First-principles data

Q: What does r²SCAN+rVV10 give for a (11-20)-cut slab of B4 (wurtzite, P63mc) ZnO with 10 cationic layers and vacuum on both sides (NH3 adsorbed on both faces, 1 per 29 Å² on each) (remark: not checked against measurements)?
A: The surface stress along the cell's 5.20 Å edge (positive if tensile) is -0.10 N/m, the surface stress perpendicular to the cell's 5.20 Å edge (positive if tensile) is 0.36 N/m and the magnitude of the shear surface stress along the cell's 5.20 Å edge is 0.00 N/m.